Calculated properties

compound & case & theory & result \\
\hline
post-reaction complex of the ligand exchange GeH$_{2}$(CH$_{3}$)$_{2}$ + Al(CH$_{3}$)$_{3}$ → GeH(CH$_{3}$)$_{3}$ + AlH(CH$_{3}$)$_{2}$ in the gas phase & 2S+1 = 1 & ωB97X-D3(BJ) & d(Al–H) for the bond formed by the reaction 1.60 Å; bond order (Mayer) of the Al–H bond formed on going from reactants to products 0.90 \\
gas-phase insertion pathway from AlH(CH$_{3}$)$_{2}$ + GeH$_{2}$ to Al(GeH$_{3}$)(CH$_{3}$)$_{2}$ & - & ωB97X-D3(BJ) & length of the reacting Al–H bond in the first reactant 1.59 Å; Mayer bond order (MBO) of the reactive Al–H bond in the first reactant 0.94; Hirshfeld charge of Al in the first reactant 0.55 e \\
reactant complex of the gas-phase ligand exchange MoH2(EtCp)2 + AlCl3 → MoH(EtCp)2Cl + AlHCl2 & 2S+1 = 1 & ωB97X-D3(BJ) & d(Al–H) for the bond formed by the reaction 1.96 Å; bond order (Mayer) of the Al–H bond formed on going from reactants to products 0.20 \\
gas-phase ligand-exchange reaction AlHCl$_{2}$ + SiH$_{4}$ → AlH$_{2}$Cl + SiH$_{3}$Cl & - & ωB97X-D3(BJ) & length of the new aluminum–hydrogen bond in the first reaction product 1.57 Å; BO_Mayer(Al–H) of the new bond in product 1 0.95; Hirshfeld charge of Al in the first product 0.52 e; r(Si–Cl) for the bond formed in the second product 2.05 Å; MBO of the newly formed Si–Cl bond in product 2 1.13; Hirshfeld atomic charge of Si in the second reaction product 0.34 e \\